hybrid DFT (HSE06) predicts that oxygen vacancy near the Al2SiO5/GaN(0001) interface (4.0 Å into amorphous Al2SiO5 from interface 1 (Ga face, (0001), of GaN against Al2SiO5), site bonded to 2 Al + 1 Si) (remark: one site in one model; one charge is only metastable; a nearby site is lower; a lower state of another sort isn't counted; includes a wider rearrangement of the stack; a lower structure may be missing; this method missed its lab check; includes rebonding) has a vertical charge transition level above the GaN VBM (charge +1 → +2) of 1.40 eV, an E_relax after vertical transition (+1 → +2) of 2.01 eV and a total mass-weighted displacement, +2/+1 of 17.5 amu^½ Å.

hybrid DFT (HSE06) predicts that N_O near the SiO2/GaN polar-face interfaces (1.3 Å into amorphous SiO2 from interface 1 (Ga face, (0001), of GaN), site bonded to 1 Ga + 1 Si) (remark: one site in one model; a metastable level; includes a wider rearrangement of the stack; not converged with the cell's size; this method missed its lab check; includes rebonding) has a vertical charge transition level above the GaN VBM (charge +2 → +3) of -0.38 eV, an E_relax after vertical transition (+2 → +3) of 1.94 eV and a total mass-weighted displacement, +3/+2 of 9.2 amu^½ Å.

hybrid DFT (HSE06) gives Ga vacancy near the pseudomorphic Al0.5Ga0.5N/GaN(0001) interface (in GaN, 1.6 Å from interface 2 (GaN (000-1), N face, against Al0.5Ga0.5N), 4 N neighbours) (remark: one site in one model; this method missed its lab check) a vertical charge transition level above the GaN VBM (charge -2 → -3) of 2.95 eV, an E_relax after vertical transition (-2 → -3) of 0.72 eV, a vertical charge transition level above the GaN VBM (charge -3 → -2) of 1.65 eV, an E_relax after vertical transition (-3 → -2) of 0.58 eV and a total mass-weighted displacement, -2/-3 of 1.8 amu^½ Å.